DFT results

crystal, system, theory, remark, result
second intermediate in the aqueous cleavage of the Si-Si bond of Si(NH2)3-SiH3 (a cluster model of silicon-rich nitride) by F⁻, "3 further explicit waters, etchant at 1 mol/L, associative path; at this point: with the bond broken and a new group on the center", B3LYP-D4/C-PCM, -, Si(central)–Si(leaving) bond length 4.282 Å; Si–F bond distance (new bond) 1.635 Å; angle of the new bond relative to the bond to the leaving group 90 °
second intermediate in the aqueous oxidation of the Si-Si bond of SiF3-SiH2OH (a cluster model of silicon) by H2O2, "3 further explicit waters, etchant at 1 mol/L, multistep oxidation; at this point: adduct", B3LYP-D4/C-PCM, -, Si(central)–Si(leaving) bond length 2.343 Å; Si–O bond distance (new bond) 1.839 Å; angle of the new bond relative to the bond to the leaving group 96 °
second transition state in the aqueous cleavage of the Si-Si bond of SiH2-SiH2 in the ring SiH2(SiH2)5 (a cluster model of amorphous silicon) by HF, "3 further explicit waters, etchant at 1 mol/L, associative path; at this point: Si-Si breaks and H transfer", B3LYP-D4/C-PCM, -, Si(central)–Si(leaving) bond length 3.463 Å; magnitude of the imaginary frequency ν‡ 689 cm-1
"transition state in the aqueous cleavage of the Si-Si bond of SiH2-Si on an edge of a ten-atom cage cut from silicon and capped with H, as on a (100) face (a cluster model of silicon) by HF with H3O⁺", "3 further explicit waters, etchant at 1 mol/L, its parts already together, direct path with no adduct; at this point: Si-F forms, Si-Si breaks and 4 H transfers", B3LYP-D4/C-PCM, -, Si(central)–Si(leaving) bond length 3.402 Å; magnitude of the imaginary frequency ν‡ 747 cm-1; length of the partially formed Si-F bond 1.677 Å; forming bond–leaving group bond angle 170 °
"second transition state in the aqueous cleavage of the Si-Si bond of Si(OH)F-Si on an edge of a ten-atom cage cut from silicon and capped with H, as on a (100) face (a cluster model of silicon) by HF with H3O⁺", "3 further explicit waters, etchant at 1 mol/L, its parts already together, associative path; at this point: Si-Si breaks and H transfer", B3LYP-D4/C-PCM, -, Si(central)–Si(leaving) bond length 3.513 Å; magnitude of the imaginary frequency ν‡ 53 cm-1
the first transition state in the aqueous cleavage of the Si-Si bond of SiH(OSiH3)(SiH3)-SiH3 (a cluster model of silicon's native oxide) by OH⁻ with N(CH3)4⁺, "3 further explicit waters, etchant at 1 mol/L, its parts already together, associative path; at this point: Si-O forms and H transfer", B3LYP-D4/C-PCM, -, Si(central)–Si(leaving) bond length 2.341 Å; magnitude of the imaginary frequency ν‡ 484 cm-1; length of the partially formed Si-O bond 2.566 Å; forming bond–leaving group bond angle 77 °
the fourth transition state in the aqueous cleavage of the Si-Si bond of SiH(SiH3)F-SiH3 (a cluster model of silicon) by NH2O⁻, "3 further explicit waters, etchant at 1 mol/L, associative path; at this point: H transfer", B3LYP-D4/C-PCM, -, Si(central)–Si(leaving) bond length 4.319 Å; magnitude of the imaginary frequency ν‡ 596 cm-1
intermediate in the aqueous oxidation of the Si-Si bond of SiF3-SiH2BH3⁻ (a cluster model of boron-doped silicon) by HO2⁻, "3 further explicit waters, etchant at 1 mol/L, multistep oxidation; at this point: adduct", B3LYP-D4/C-PCM, continuum solvation is poor at so high a charge, Si(central)–Si(leaving) bond length 2.358 Å; Si–O bond distance (new bond) 1.794 Å; angle of the new bond relative to the bond to the leaving group 88 °